When fluorine at the carbon position next to a carbon antisite on the silicon site (F_C–C_Si) in 4H-silicon carbide (polytype 4H, defect charge -1, positions: C (4-fold Si coordination, 1.88-1.90 Å) and Si (4-fold C coordination, 1.89-1.90 Å)) is calculated with r2SCAN (remark: such values missed their lab check), the initial-state C 1s binding-energy shift from the perfect crystal (one atom 1.3 Å from the defect's centre) is 1.38 eV, the initial-state C 1s binding-energy shift from the perfect crystal (one atom 1.7 Å from the defect's centre) is 0.15 eV, the initial-state C 1s binding-energy shift from the perfect crystal (mean over 2 atoms 2.1 Å from the defect's centre) is 0.14 eV, the initial-state C 1s binding-energy shift from the perfect crystal (mean over 2 atoms 3.2 Å from the defect's centre) is -0.36 eV, the initial-state C 1s binding-energy shift from the perfect crystal (mean over 2 atoms 4.0 Å from the defect's centre) is -0.55 eV and the initial-state C 1s binding-energy shift from the perfect crystal (one atom 4.2 Å from the defect's centre, the lower in value of 2 sorts there) is -0.54 eV.